Calculated properties

Calculations on the cesium lithium zirconium fluoride CsLiZrF₆ (No. 149) with HSE yield a calculated lowest direct band-gap energy E_dir of 9.171 eV.

Calculations on Li₂BeSiTe₄ (No. 82) (P = 6 GPa) with HSE yield a calculated lowest direct band-gap energy E_dir of 2.198 eV.

With MS2, we obtain for the sodium mercury telluride Na₂HgTe (No. 225) a calculated lowest direct band-gap energy E_dir of 0.850 eV.

Calculations on HfSSe (No. 156) (P = 1.5 GPa) with r2SCANh yield a calculated lowest direct band-gap energy E_dir of 1.907 eV.

Calculations on Cu₂InAlSeS₃ (No. 1) with r²SCAN yield a calculated lowest direct band-gap energy E_dir of 1.028 eV.

With HSE, we obtain for the lead platinum oxide PbPtO₄ (No. 109) (at the lattice parameters of SnPtO₄) a calculated lowest direct band-gap energy E_dir of 2.505 eV.

Calculations on the cesium potassium thallium chloride CsK₂TlCl₄ (No. 10) with GGA-PBEsol yield a calculated lowest direct band-gap energy E_dir of 4.049 eV.

Calculations on Sr2Sc2O5 (C2/m) (at 5 GPa) with HSE yield a calculated lowest direct band-gap energy E_dir of 5.098 eV.

Calculations on the zinc gallium selenide Zn₃Ga₂Se₆ (No. 146) with HSE yield a calculated lowest direct band-gap energy E_dir of 2.261 eV.

Calculations on NaTaF6 (Fm-3m) with HSE yield a calculated lowest direct band-gap energy E_dir of 8.597 eV.

Calculations on the vanadium rhodium germanide VRhGe (No. 216) (at the lattice parameters of VCoGe) with LDA yield a calculated lowest direct band-gap energy E_dir of 0.765 eV.

Calculations on LaSi₂NbO₈ (No. 119) (at the lattice parameters of YSi₂NbO₈) with DD-r2SCANH yield a calculated lowest direct band-gap energy E_dir of 4.759 eV.

With DD-r2SCANH, we obtain for Al₂CS (No. 122) a calculated lowest direct band-gap energy E_dir of 2.990 eV.

Calculations on Cs4Sn3PbSb4 (P3m1) (-1.6% biaxial strain in the (10-10) plane) with HSE yield a calculated lowest direct band-gap energy E_dir of 0.647 eV, a ΔE vs. the undeformed cell of 2.531 meV per atom and a mean in-plane stress σ_∥ (positive = tensile) of -0.606 GPa.

Calculations on CsRbBr₂F₂ (No. 107) (P = 1 GPa) with B3LYP+SOC yield a calculated lowest direct band-gap energy E_dir of 3.830 eV.

With optB86b-vdW, we obtain for SO₃ (No. 14) a calculated lowest direct band-gap energy E_dir of 5.185 eV.